First-principles data

Compound & Space group & System & Functional & Remark & Axial part (A∥ − A$_{iso}$)/2 of the niobium-93 hyperfine tensor [MHz] \\
\hline
monoclinic ZrO2 & P21/c & Nb on Zr's site next to a vacancy of O, charge +2, spin 1/2, on the O site with 3 Zr at a mean 2.09 Å, about C1 symmetry, nucleus: Nb with 6 O at 1.93 to 2.24 Å, part of the defect and with the most spin & HSE06 & transition-metal guests' couplings missed their lab check; the orbital term is left out, and may be large & -89.1 \\